First-principles data

compound & symmetry & case & method & remark & result \\
\hline
Co$_9$B$_2$Ge$_4$ & I$\bar{4}$2m, No. 121 & - & DFT (r2SCAN) & - & magnetic moment 0.5 Bohr magnetons per atom \\
Sc$_2$Ga$_3$ & Immm, No. 71 & - & PET-MAD-S 1.6 (machine-learned potential) & without LO-TO splitting & highest Γ-point phonon frequency 247 cm^-1 \\
RbKAuP & P2$_1$/m, No. 11 & - & SevenNet-l3i5 (machine-learned potential) & - & mean atomic volume 31 Å³/atom \\
YAs (yttrium monoarsenide) & Pm$\bar{3}$m, No. 221 & on the lattice of YSb & DFT-PBEsol & - & electronic density of states near the Fermi level (within about 0.2 eV) 0.585 states/eV per atom \\